## clean GaN(10-10), reaction B(C2H5)3(g) → B(C2H5)2* + C2H5* (dissociative adsorption; B(C2H5)2 goes to the N atom and C2H5 to the Ga atom) at two top atoms that surface each other across a trough (bare Ga and bare N), 1.32 nm² cell
ωB97M-V//r2SCAN+rVV10 results
remark: not checked against measurements
pre-reaction adsorption energy, negative when bound: -1.68 eV
reaction energy ΔE, separated reactants → product: -2.03 eV

## (2×1)-reconstructed Si0.5Ge0.5(100) surface with each dimer atom terminated by one chlorine atom, etch step (*Ge)2(*GeCl)SiCl + HCl(g) → (*Ge)(*GeCl)SiCl2 + *GeH (HCl breaking the Si-Ge back bond), at the Si that starts bonded to Cl at 2.04, Ge at 2.38, Ge at 2.39 and Ge at 2.46 Å, whose 2.38 Å bond breaks, 1.22 nm² cell
r2SCAN+rVV10 results
remark: not checked against measurements; one random arrangement of the alloy
initial-state adsorption energy E_ad (negative for binding): -0.17 eV
ΔE (separated reactants → product): 0.26 eV
net energy change from non-interacting reactants to product at the preferred site among those tested: 0.06 eV

## hydroxylated α-cristobalite SiO2(101) (4.9 OH/nm², single silanols), etch step (*O)3Si(CH3) + HF(g) → (*O)2SiF(CH3) + *OH (HF breaking the Si-O back bond), 1.63 nm² cell
r2SCAN+rVV10 results
remark: not checked against measurements
initial-state adsorption energy E_ad (negative for binding): -0.64 eV
ΔE (separated reactants → product): 0.42 eV
net energy change from non-interacting reactants to product at the preferred site among those tested: -0.47 eV

## clean silicon (001) surface with a 2×1 reconstruction, reaction GeH4(g) → GeH3* + H* (dissociative adsorption) at the two atoms of one dimer (bare Si and bare Si), 2.36 nm² cell
rev-vdW-DF2//r2SCAN+rVV10 results
remark: not checked against measurements
pre-reaction adsorption energy, negative when bound: -0.40 eV
reaction energy ΔE, separated reactants → product: -2.13 eV